Calculated properties

interstitial H near the Si3N4/Al0.25Ga0.75N interfaces on both polar faces, 5.8 Å into the Al0.25Ga0.75N from interface 2, the N face, (000-1), of Al0.25Ga0.75N against Si3N4, bonded to 1 N at charge +1, bonded to 3 Al at charge -1
functional: HISS
remark: one site in one model; its depth differs with its charge; the same calculation in HSE06 missed its lab check
+1/-1 CTL relative to the Al0.25Ga0.75N VBM: 3.75 eV

a Ga dangling bond (backed by three N) near the interface of SiO2 on the polar faces of Al0.25Ga0.75N, 0.5 Å into the Al0.25Ga0.75N from interface 1, the metal face, (0001), of Al0.25Ga0.75N against SiO2
functional: HISS
remark: one site in one model; the same calculation in HSE06 failed its lab check on Si and SiC
+1/0 CTL relative to the Al0.25Ga0.75N VBM: 3.62 eV
0/-1 CTL relative to the Al0.25Ga0.75N VBM: 4.26 eV

an N vacancy near the interface of Al2O3 on Al0.25Ga0.75N(0001), 1.5 Å into the Al0.25Ga0.75N from interface 1, the Ga face, (0001), of Al0.25Ga0.75N against Al2O3, at a site bonded to 1 Al + 3 Ga
functional: HISS
remark: one site in one model; a metastable level in HSE06; the defect moves or rebonds away from this site; not converged with the cell's size; the same calculation in HSE06 missed its lab check
+3/+2 CTL relative to the Al0.25Ga0.75N VBM: 2.12 eV
+2/+1 CTL relative to the Al0.25Ga0.75N VBM: 2.05 eV